{"compound": "Ti2WCu", "space_group": "P4/mmm", "system": "neutral V_Ti center, 32-atom supercell, referenced to the pure elements", "method": "PBEsol", "defect formation energy [eV]": 3.3}
{"compound": "aluminium vanadate", "space_group": "P2/c", "system": "neutral Li_i center, 24-atom supercell, referenced to the pure elements", "method": "HSE06", "defect formation energy [eV]": -2.2}
{"compound": "Ca3Ag4Al7", "space_group": "P-1", "system": "neutral V_Ag center (6-fold site), 28-atom supercell, referenced to the pure elements", "method": "PBEsol", "defect formation energy [eV]": 1.2}
{"compound": "Ca4HfNb3N8", "space_group": "R-3m", "system": "neutral V_N center (next to 3 Ca and 3 Nb), 32-atom supercell, referenced to the pure elements", "method": "PET-OMat-S (machine-learned potential)", "defect formation energy [eV]": 2.9}
{"compound": "MgLaPt", "space_group": "P31m", "system": "neutral N_i center, 27-atom supercell, referenced to the pure elements", "method": "SCAN+rVV10", "remark": "doubtful: it includes the strain energy of another functional's geometry", "defect formation energy [eV]": -1.3}
{"compound": "PtAgCu3", "space_group": "I4mm", "system": "neutral Ag-on-Pt antisite, 25-atom cell, from the pure elements", "method": "HSE06", "remark": "doubtful: it includes the strain energy of another functional's geometry", "defect formation energy [eV]": 0.4}
{"compound": "WMo3Se8", "space_group": "Imm2", "system": "neutral Mo interstitial, 24-atom cell, from the pure elements", "method": "optB88-vdW", "remark": "doubtful: it includes the strain energy of another functional's geometry", "defect formation energy [eV]": 3.5}
{"compound": "elpasolite Rb2NaVF6", "system": "neutral Na_i center, 30-atom supercell, referenced to the pure elements", "method": "HSE06", "remark": "doubtful: it includes the strain energy of another functional's geometry", "defect formation energy [eV]": 1.2}
{"compound": "Nb2PtGa3", "space_group": "P6_3/mmc", "system": "neutral V_Pt center, 36-atom supercell, referenced to the pure elements", "method": "r2SCAN+rVV10", "defect formation energy [eV]": 2.3}
{"compound": "Mg5Zn3", "space_group": "P6_3/mcm", "system": "neutral H_i center, 32-atom supercell, referenced to the pure elements", "method": "PET-MAD-S 1.6 (machine-learned potential)", "defect formation energy [eV]": 0.4}
{"compound": "InGa5Sb6", "space_group": "R3", "system": "neutral V_Sb center (site 2 of 4), 24-atom supercell, referenced to the pure elements", "method": "SCAN+rVV10", "remark": "doubtful: it includes the strain energy of another functional's geometry", "defect formation energy [eV]": 3.1}
{"compound": "Mg3MnN3", "space_group": "P3", "system": "neutral Mn-on-Mg antisite, 42-atom cell, from the pure elements", "method": "r2SCAN", "remark": "doubtful: it includes the strain energy of another functional's geometry", "defect formation energy [eV]": 0.8}
{"compound": "Mg2BrI3", "space_group": "Pm", "system": "neutral O interstitial, 24-atom cell, from the pure elements", "method": "HSE06+D3(BJ)", "remark": "doubtful: it includes the strain energy of another functional's geometry", "defect formation energy [eV]": -0.6}
{"compound": "Sr2Rh3Zn", "space_group": "R-3m", "system": "neutral V_Rh center, 24-atom supercell, referenced to the pure elements", "method": "r2SCAN", "defect formation energy [eV]": 1.1}
{"compound": "Sc6Sn2Ge", "space_group": "P31m", "system": "neutral V_Sc center (11-fold site), 27-atom supercell, referenced to the pure elements", "method": "r2SCAN", "defect formation energy [eV]": 2.3}
{"compound": "LaNiAgSi2", "space_group": "P4/nmm", "system": "neutral V_La center, 30-atom supercell, referenced to the pure elements", "method": "PBEsol", "defect formation energy [eV]": 5.1}
{"compound": "ScZrTiAl", "space_group": "P4/nmm", "system": "neutral Zr_Ti center, 32-atom supercell, referenced to the pure elements", "method": "HSE06", "remark": "doubtful: it includes the strain energy of another functional's geometry", "defect formation energy [eV]": 0.0}
{"compound": "Cr2Ru", "space_group": "Fd-3m", "system": "neutral V_Cr center, 24-atom supercell, Ru-rich conditions", "method": "HSE06", "remark": "doubtful: it includes the strain energy of another functional's geometry", "defect formation energy [eV]": 2.6}
{"compound": "Ca6Pd2Ge", "space_group": "P31m", "system": "neutral Ca-on-Pd antisite, 27-atom cell, from the pure elements", "method": "PET-MAD-S 1.6 (machine-learned potential)", "defect formation energy [eV]": 3.0}
{"compound": "Hf2PtS6", "space_group": "P-3m1", "system": "neutral V_Pt center, 36-atom supercell, referenced to the pure elements", "method": "OFR2", "remark": "doubtful: it includes the strain energy of another functional's geometry", "defect formation energy [eV]": 3.9}
{"compound": "Cd3Hg2Zn3S8", "space_group": "P3m1", "system": "neutral Zn_Hg center (site 2 of 2), 48-atom supercell, referenced to the pure elements", "method": "SevenNet-0 (machine-learned potential)", "defect formation energy [eV]": -1.4}
{"compound": "Ca2MgPt4Sn3", "space_group": "P-4m2", "system": "neutral Sn interstitial, 30-atom cell, from the pure elements", "method": "SevenNet-0 (machine-learned potential)", "defect formation energy [eV]": 1.2}
{"compound": "YPd2Si", "space_group": "P6_3/mmc", "system": "neutral Y_i center, 32-atom supercell, referenced to the pure elements", "method": "LDA", "remark": "doubtful: it includes the strain energy of another functional's geometry", "defect formation energy [eV]": 0.6}
{"compound": "Zr2RuGa3", "space_group": "P6_3/mmc", "system": "neutral V_Zr center, 36-atom supercell, referenced to the pure elements", "method": "PBEsol", "defect formation energy [eV]": 2.3}
{"compound": "Mg2Sc6C", "space_group": "Fm-3m", "system": "neutral V_Sc center, 36-atom supercell, referenced to the pure elements", "method": "LDA", "remark": "doubtful: it includes the strain energy of another functional's geometry", "defect formation energy [eV]": 2.6}
{"compound": "Zn4SSe2Te", "space_group": "I-4", "system": "neutral V_Se center (site 1 of 2), 32-atom supercell, referenced to the pure elements", "method": "SCAN+rVV10", "remark": "doubtful: it includes the strain energy of another functional's geometry", "defect formation energy [eV]": 4.2}
{"compound": "scandium(III) telluride", "space_group": "Immm", "system": "neutral F_i center, 45-atom supercell, Te-rich conditions", "method": "GAM", "remark": "doubtful: it includes the strain energy of another functional's geometry", "defect formation energy [eV]": -2.6}
{"compound": "Sr2NiTaO6", "space_group": "I4/m", "system": "neutral O vacancy (6-fold site), 40-atom cell, from the pure elements", "method": "HSE06", "remark": "doubtful: it includes the strain energy of another functional's geometry", "defect formation energy [eV]": 1.6}
{"compound": "Sr4Fe3IrSi4", "space_group": "P-4m2", "system": "neutral V_Fe center (site 1 of 3), 24-atom supercell, referenced to the pure elements", "method": "PBEsol", "defect formation energy [eV]": 1.4}
{"compound": "MnFe5Co6", "space_group": "Immm", "system": "neutral V_Fe center (site 2 of 3), 24-atom supercell, referenced to the pure elements", "method": "HSE06", "remark": "doubtful: it includes the strain energy of another functional's geometry", "defect formation energy [eV]": 4.0}
{"compound": "Y6As3TeS2", "space_group": "C2/m", "system": "neutral Te-on-As antisite (site 1 of 2), 36-atom cell, from the pure elements", "method": "HSE06", "remark": "doubtful: it includes the strain energy of another functional's geometry", "defect formation energy [eV]": 1.2}
{"compound": "Ru3CuAl4", "space_group": "Pmmm", "system": "neutral Ru vacancy (14-fold site), 32-atom cell, from the pure elements", "method": "r2SCAN+SOC", "remark": "doubtful: it includes the strain energy of another functional's geometry", "defect formation energy [eV]": 2.0}